Simulation summary

At the GGA-PBEsol level, F substituting for C (next to 2 Hf and 4 Ta) in HfTaC2 (P4/mmm) (1 in 16) shows a density of states within about 0.4 eV of the Fermi level of 0.284 states/eV per atom.
At the r²SCAN level, cubic Laves phase Co2Ti shows a density of states within about 0.4 eV of the Fermi level of 1.320 states/eV per atom.
According to SCAN, TiV7Al4C4 (Pm) has a density of states within about 0.4 eV of the Fermi level of 0.502 states/eV per atom.
At the r²SCAN level, a V_{Co}^{×} center in tetragonal Ga5CoY (P4/mmm, No. 123) (28 atoms per supercell) shows a density of states within about 0.4 eV of the Fermi level of 0.370 states/eV per atom.
At the GGA-PBE level, a V_{Pd}^{×} center in tetragonal Pd2SrAs2 (I4/mmm, No. 139) (25 atoms per supercell) shows a density of states within about 0.4 eV of the Fermi level of 0.469 states/eV per atom.
According to PW91, a neutral Ir vacancy (next to 11 Ir and 1 Ru) in RuIr6 (C2/m) (28-atom cell) has a density of states within about 0.4 eV of the Fermi level of 0.958 states/eV per atom.
At the PBE+D3(BJ) level, a B_{O} center in tetragonal AgO (P4_2/mmc, No. 131) (25% B-doped, under -0.8% (001) epitaxial strain) (remark: doubtful: the average over energy may be far from the value at the Fermi level itself, and can even change the other way) shows a density of states within about 0.4 eV of the Fermi level of 0.272 states/eV per atom.
According to LDA, a neutral H interstitial in beta-Ti3Au (Pm-3n) (32-atom cell) has a density of states within about 0.4 eV of the Fermi level of 1.079 states/eV per atom.
At the GGA-PBEsol level, orthorhombic ordered Hf0.5Ti0.5NbGe4 (C222, No. 21) shows a density of states within about 0.4 eV of the Fermi level of 0.327 states/eV per atom and an energy of mixing from TiNbGe4 and HfNbGe4 in the F222 structure of 0.768 meV/atom.
According to TPSS, FePt2Ni (Pmm2) has a density of states within about 0.4 eV of the Fermi level of 0.868 states/eV per atom, a spin polarisation near the Fermi level of -49.83 % and a largest spin moment on one atom of 3.010 μB.
At the GGA-PBE level, a Se_{Ni}^{×} center in ullmannite-type NiSbSe (24 atoms per supercell) shows a density of states within about 0.4 eV of the Fermi level of 0.446 states/eV per atom.
At the revTPSS level, B2 HgMn shows a density of states within about 0.4 eV of the Fermi level of 0.556 states/eV per atom and a largest spin moment on one atom of 3.941 μB. As measured, it has an ordered moment of 3.9 μB (for Mn, neutron diffraction).
According to GGA-PBE, a Ga_{Si} center in tetragonal Ni2HfSi2 (I4/mmm, No. 139) (10% Ga-doped, under -1.6% (001) epitaxial strain) has a density of states within about 0.4 eV of the Fermi level of 0.576 states/eV per atom.
According to r²SCAN, a V_{Cu}^{×} center (6-fold site) in CaCu5-type Cu5La (36 atoms per supercell) has a density of states within about 0.4 eV of the Fermi level of 0.602 states/eV per atom.
At the GGA-PBEsol level, tetragonal Al7Ni6Ru (P4/mmm, No. 123) shows a density of states within about 0.4 eV of the Fermi level of 0.448 states/eV per atom.
According to GGA-PBE, a Pd_{Ru} center in orthorhombic AgIrRu2 (Pmmm, No. 47) (25% Pd substitution) has a density of states within about 0.4 eV of the Fermi level of 1.141 states/eV per atom.
At the GGA-PBE level, trigonal MoZrS3Te (P3m1, No. 156) (remark: doubtful) shows a density of states within about 0.4 eV of the Fermi level of 0.463 states/eV per atom.
At the GGA-PBE level, C15 YFe2 (Fd-3m) shows a density of states within about 0.4 eV of the Fermi level of 0.975 states/eV per atom, a spin polarisation near the Fermi level of -23.74 % and a largest spin moment on one atom of 1.930 μB. When it is measured, the ordered moment is 1.77 μB (MgCu2 type, for Fe).
At the r2SCAN+D3(BJ)-ATM level, a neutral S-on-W antisite in WVS3Se (P3m1) (24-atom cell) shows a density of states within about 0.4 eV of the Fermi level of 0.326 states/eV per atom, a spin polarisation near the Fermi level of -18.71 %, a net spin moment of the cell of 4.123 μB and a largest spin moment on one atom of 0.853 μB.
At the GGA-PBEsol level, rhombohedral ZnAl15Th8 (R-3m, No. 166) shows a density of states within about 0.4 eV of the Fermi level of 0.843 states/eV per atom.
At the WC level, a V_{Sn}^{×} center (site 3 of 4) in trigonal ordered Sn0.5Ge0.25Si0.25 (P3m1, No. 156) (32 atoms per supercell) shows a density of states within about 0.4 eV of the Fermi level of 0.242 states/eV per atom.
At the rev-vdW-DF2 level, a V_{F}^{×} center in tetragonal AgPdRb2F6 (I4/mmm, No. 139) (30 atoms per supercell) shows a density of states within about 0.4 eV of the Fermi level of 0.224 states/eV per atom.
According to GGA-PBEsol, a Se_{C} center in rhombohedral TaTiCN (R3m, No. 160) (1-in-7 replacement) has a density of states within about 0.4 eV of the Fermi level of 0.390 states/eV per atom.
At the optB88-vdW level, a V_{Ge}^{×} center (site 3 of 3) in rhombohedral SnSi3CGe3 (R3m, No. 160) (32 atoms per supercell) shows a density of states within about 0.4 eV of the Fermi level of 0.101 states/eV per atom.